First-principles data

GGA-PBEsol predicts that Li4CuCl5 (R3m, No. 160) has a direction-averaged hole mass m_h (harmonic mean) of 1.417 m_e.